Formula	Space group	System	Method	Remark	Largest spin moment on one atom [μB]
PbFe2O4	Ama2	-	MS2	not the ground state	3.988
Ba2WVO6	Fm-3m	-	r²SCAN	-	2.350
CrMn<sub>4</sub>Co<sub>10</sub>Si<sub>5</sub>	R-3m, #166	-	GGA-PBE	-	3.000
Li3LuV4O12	P1	-	r²SCAN	-	0.930
V<sub>2</sub>IrB<sub>2</sub>	Pnnm, #58	-	GGA-PBE	-	0.000
CuZrWO<sub>6</sub>	P4<sub>2</sub>nm, #102	-	GGA-PBEsol	-	0.602
brownmillerite Sr<sub>2</sub>ScFeO<sub>5</sub>	-	-	r²SCAN	-	3.900
rock salt neodymium monosulfide	-	+2.4% uniaxial strain along [001], other dimensions held	HSE	-	3.049
Ti<sub>3</sub>VO<sub>6</sub>	R3, #146	-	GGA-PBEsol	-	1.284
YCrSi2O7	Cmme	-	r²SCAN	-	2.830
Nb7Mn3Si8	Cmmm	-	GGA-PBE	-	2.680
MnBi<sub>2</sub>Se<sub>2</sub>Te<sub>2</sub>	-	atomically thin sheet	HSE	-	4.461
HfTi<sub>2</sub>VO<sub>8</sub>	P2, #3	-2% uniaxial strain along [010]	GGA-PBE	-	0.882
Ta<sub>3</sub>NiAl<sub>2</sub>C	Fd-3m, #227	-	GGA-PBE	-	0.000
PMnO<sub>3</sub>	P4mm, #99	-	rev-vdW-DF2	not the ground state	3.434
Li<sub>2</sub>FeP<sub>2</sub>S<sub>6</sub>	P312, #149	+1% biaxial strain in the (0001) plane	PBEsol+U	-	3.681
RbKMn<sub>2</sub>F<sub>8</sub>	C2/m, #12	-	r²SCAN	-	3.770
CsFe2O3	C2/m	-	r²SCAN	-	4.100
Fe6TeSe5	R3	at 4 GPa	GGA-PBE	-	2.643
La2CoSnO6	Fm-3m	at 2.5 GPa	HSE	-	0.868
ScCuCr<sub>2</sub>S<sub>4</sub>	P4/mmm, #123	at 5 GPa	r²SCAN	-	1.419
Co2AgInAs7	P21/m	-	GGA-PBE	-	0.000
CdCoO<sub>2</sub>	P-4m2, #115	-	GGA-PBEsol	-	2.304
Cd<sub>2</sub>Mn<sub>3</sub>O<sub>8</sub>	C2/m, #12	-	LDA	-	2.691